Simulation summary

C10H14MgN4O8 (space group P-1) was studied in r2SCAN+rVV10, where its hole mass (at 7° from [11−1]) equals 8.7 m_e and its hole mass (at 4° from [1−10]) equals 16 m_e.
Within r²SCAN, CuScF5 (space group C2/c, no. 15) is found to have a hole mass (along b) of 2.5 m_e.
Sr2SiS4 (space group Pnma) was studied in r2SCAN+rVV10, where its hole mass (along b) equals 1.2 m_e, its hole mass (along c) equals 1.3 m_e and its hole mass (along a) equals 9.6 m_e.
Within r2SCAN+rVV10, (C6H18N2)Cl2 (space group P-1, no. 2) is found to have a hole mass (at 8° from [1−10]) of 5.7 m_e, a hole mass (at 19° from [01−1]) of 7.6 m_e and a hole mass (at 21° from [111]) of 41 m_e.
Within r²SCAN, PbZrO4 (space group I4_1/a, no. 88) is found to have a hole mass (in the ab plane) of 3.8 m_e and a hole mass (along c) of 4.5 m_e.
TlCdTeCl (space group P3m1) was studied in r2SCAN+rVV10, where its hole mass (in the ab plane) equals 1.3 m_e and its hole mass (along c) equals 0.91 m_e.
BaLaAuS3 (space group Pnma, no. 62) was studied in r2SCAN+rVV10, where its hole mass (along b) equals 0.53 m_e, its hole mass (along a) equals 1.5 m_e and its hole mass (along c) equals 1.8 m_e.
Within r2SCAN+rVV10, C16H28N2NiO10S4 (space group P-1, no. 2) is found to have a hole mass (at 5° from a) of 8.9 m_e.
Within r2SCAN+U+rVV10, CsCaMnCl5 (space group C2/c, no. 15) is found to have a hole mass (at 8° from the normal to the bc plane) of 1.4 m_e, a hole mass (along b) of 4.0 m_e and a hole mass (at 8° from c) of 4.2 m_e.
Ag2BO2F (space group Cmcm, no. 63) was studied in r²SCAN, where its hole mass (along b) equals 2.8 m_e, its hole mass (along a) equals 3.5 m_e and its hole mass (along c) equals 5.3 m_e.
Mn2(SO4)3 (space group P21/c) was studied in r2SCAN+U, where its hole mass (at 18° from the normal to the bc plane) equals 2.6 m_e, its hole mass (at 18° from c) equals 4.9 m_e and its hole mass (along b) equals 11 m_e.
CH3ON5 (space group Cc, no. 9) was studied in r2SCAN+rVV10, where its hole mass (at 9° from c) equals 7.5 m_e, its hole mass (at 9° from the normal to the bc plane) equals 9.5 m_e and its hole mass (along b) equals 13 m_e.